Simulation summary

r2SCAN run on wurtzite aluminum nitride, B–Y complex (BAl–YAl) finished: pairing energy for B_Al⁺¹ + Y_Al⁰ -> (B_Al-Y_Al)⁺¹ (positive means attraction) = 0.79 eV, pairing energy for B_Al⁰ + Y_Al⁰ -> (B_Al-Y_Al)⁰ (positive means attraction) = 0.45 eV
r2SCAN run on zinc-blende gallium antimonide (F4̄3m), Al diffusing interstitially, +1 charge state finished: three-dimensional migration energy = 1.75 eV
r2SCAN run on BaSnP₂O₈(0 0 1) surface (C2/m), top layer a half layer of Ba, then O finished: specific surface energy = 0.8 J/m^2
r2SCAN run on Mg₂B₂O₅ (magnesium pyroborate) (P1̄), (0 1 1̄)-oriented surface, top layer O, then Mg, from the bulk band edges finished: electron affinity = 1.0 eV
r2SCAN run on cubic Laves phase Pd₂Sr(1 1 1) surface (Fd3̄m), top layer a half layer of Pd, then Sr finished: E_vac − EF = 2.5 eV
r2SCAN+rVV10 with HSE06 band edges run on ordered Mg₀.₄Cd₀.₆Se (I4̄m2), substitutional Co on the Mg site (CoMg), in the growth environment that most promotes this defect finished: E_form (EF at midgap) = 0.18 eV
r2SCAN with HSE06 band edges run on Al₄GeO₈ (C2/m), substitutional Cr on the Al site (CrAl), 4i site, fractional coordinates 0.46, 0, 0.29, growth regime where this defect forms most readily finished: E_form (EF at midgap) = 1.94 eV
r2SCAN+rVV10 with HSE06 band edges run on ordered GeSe₀.₈₇₅S₀.₁₂₅ (P1̄), substitutional Co on the Ge site (CoGe), lattice site 2i, frac. coords [0.33, 0.73, 0.63] finished: number of unpaired spins in charge state 0 = 3, number of unpaired spins in charge state -1 = 2
r2SCAN run on TaGe₂ (tantalum digermanide) (P6₂22), As at infinite dilution (remark: it replaces Ge) finished: enthalpy of dissolution per solute atom at saturation = 0.68 eV, solute-induced volume change = 0.7 Å³ per solute atom
HSE06 run on La₂Zr₂O₇ (lanthanum zirconate) (C2/m), substitutional N on the O site (NO), lattice site 4i, frac. coords [0.44, 0, 0.72] finished: double donor level (+2/+1) above Ev = 1.60 eV, double donor level (+2/+1) below Ec = 4.03 eV, donor level (+1/0) above Ev = 1.85 eV, donor level (+1/0) below Ec = 3.79 eV, acceptor level (0/-1) above Ev = 2.11 eV, acceptor level (0/-1) below Ec = 3.53 eV
r2SCAN run on InAu₃Mg₂Y₃(0 1 1) surface (Amm2), top layer Y, then Y and Au finished: E_vac − EF = 2.8 eV
r2SCAN run on BaUO₄ (barium uranate) (Pbcm), (0 0 1)-oriented surface, top layer O, then UO and, on the other side, top layer BaO, then O finished: mean specific surface energy = 0.90 J/m^2, offset of occupied surface levels above the VB edge = 0.15 eV, average isotropic surface stress (positive = tensile) = -0.3 N/m
r2SCAN with HSE06 band edges run on PrLiO₂ (P2₁/c), substitutional Zr on the Pr site (ZrPr) (remark: further charges may be stable) finished: photoluminescence linewidth at room temperature for recombination of a valence-band hole with the defect in charge state 0 = 0.65 eV
r2SCAN with HSE06 band edges run on chalcopyrite zinc tin nitride (I4̄2d), N interstitial (Nᵢ) (remark: further charges may be stable) finished: double donor level (+2/+1) above Ev = 0.76 eV, double donor level (+2/+1) below Ec = 0.42 eV
r2SCAN run on SnHgCu₂TeS₃(1 1 0) surface (Cm), top layer a half layer of Te, then Hg finished: E_vac − EF = 4.9 eV
r2SCAN with HSE06 band edges run on sulvanite-type Cu3TaS4 (P-43m), Cl on S's site, in the growth that favours it most finished: defect formation energy ΔHD,q (q = +1, EF = EV) = -0.06 eV, defect formation energy ΔHD,q (q = 0, EF = EV) = 1.88 eV, defect formation energy ΔHD,q (q = -1, EF = EV) = 4.53 eV
r2SCAN+rVV10 run on AgLaBaSe₃(0 1 1) surface (Cmcm), top layer Ag, then Se finished: offset of occupied surface levels above the VB edge = 0.39 eV, isotropic surface stress f (tensile positive) = 0.8 N/m
r2SCAN run on La(H₂PO₂)₃ (lanthanum hypophosphite) (P1̄), (0 0 1)-oriented surface, top layer H₂P, then O finished: displacement of surface phosphorus atoms away from the middle of the slab = -0.08 angstrom
r2SCAN run on NdRh2Ge2 (I4/mmm), (001) surface, ending in Nd over Ge finished: E_vac − EF = 2.6 eV
r2SCAN run on OsTmB₄(0 4 1) surface (Pbam), top layer 2 B, then B finished: displacement of surface boron atoms away from the middle of the slab = -0.16 angstrom
HSE06 run on Sr2YAg5S6 (C2/m), Ag vacancy, site 4i at 0.35 0 0.04 finished: acceptor level (0/-1) above Ev = 0.06 eV, acceptor level (0/-1) below Ec = 2.23 eV
HSE06 run on Zn4V2O9 (P21), (001) surface, ending in 2 O (out of 3 O) over O, V, half a plane of V, O, ZnO, O (out of 3 O) and 2 O, from the bulk band edges finished: ionisation energy = 9.9 eV
r2SCAN run on BaCuF4 (Cmc21), (010) surface, ending in F over F and Ba finished: m_loc of the uppermost Cu sites = 0.73 μ_B
r2SCAN run on Au₃Y₃Sb₄(1 1 0) surface (I4̄3d), top layer a half layer of Sb, then YAu finished: offset of occupied surface levels above the VB edge = 0.28 eV, unoccupied surface-state position below the conduction band edge = 0.22 eV, isotropic surface stress f (tensile positive) = 1.7 N/m